DFT results

Q: What does DFT (LDA) give for In$_3$Pd$_2$ (P$\bar{3}$m1) (biaxially strained by -2.4% in the (0001) plane)?
A: The calculated band gap is 0.00 eV.

Task: estimate the SevenNet-l3i5 (machine-learned potential) result for Ni$_2$TaAl (P4/mmm) (remark: without LO-TO splitting).
Answer: highest zone-center phonon 253 cm⁻¹

Task: estimate the DFT-r2SCAN result for C14H10N4O4 (P-1) (-0.8% uniaxial strain along [100]).
Answer: electron effective mass 3.66 electron masses

Q: What does HISS+SOC give for Pt$_5$ScSb (P4/mmm) (under uniaxial strain of +2.4% in the [100] direction)?
A: The density of states within about 0.2 eV of the Fermi level is 0.095 states/eV per atom, the energy relative to the unstrained cell is 5.136 meV/atom and the uniaxial stress, positive in tension is 4.222 GPa.

Q: What does DFT-r2SCAN give for UPtCu4 (F-43m)?
A: The bulk modulus is 180 GPa.

Q: What does SCAN give for TaAs (P6$_3$/mmc)?
A: The calculated band gap is 0.00 eV.

Task: estimate the rev-vdW-DF2 result for PdK$_2$Br$_6$ (R$\bar{3}$).
Answer: volume 29.6 Å³ per atom

Q: What does DFT-PBEsol give for Zn$_2$RuTi$_3$ (P4/mmm)?
A: The formation energy is -0.39 eV per atom.

Q: What does HSE06+D3 give for C$_2$Cl$_4$N$_3$P (Cmcm) (pressure: 1 GPa) (remark: doubtful)?
A: The electron effective mass is 3.37 electron masses.

Q: What does DFT-HSE06 give for Sc$_2$Te$_3$ (Fddd)?
A: The longest distance from Sc to its first shell of neighbours is 2.954 Å.

Q: What does DFT-HSE06 give for Mo$_2$ZrS$_8$ (C2/m)?
A: The calculated band gap is 0.00 eV.

Q: What does PET-MAD-S 1.6 (machine-learned potential) give for Mg$_2$Ge$_2$P$_3$As (Amm2) (P1 atomic arrangement with 50% mixed pairs)?
A: The bulk modulus is 56 GPa.

Task: estimate the DFT-r2SCAN result for Al$_2$In$_5$N$_3$As$_4$ (R3m).
Answer: lattice constant a 3.880 Å, lattice constant c 67.48 Å, density 5.491 g/cm³ and mean distance to the nearest neighbour 2.306 Å

Q: What does MN15-L give for Cs3TaS4 (I-42m)?
A: The electron effective mass is 0.87 electron masses.

Q: What does DFT-PBEsol give for Sc$_2$CdCs$_4$Cl$_{12}$ (R$\bar{3}$m) (+2.25% shear, axes [11$\bar{2}$0] and [1$\bar{1}$00]) (remark: doubtful)?
A: The hole mass (harmonic mean over directions) is 1.674 m_e.

Q: What does r2SCAN-L give for Ca$_2$I$_3$Br (P$\bar{3}$m1)?
A: The volume is 35.3 Å³ per atom.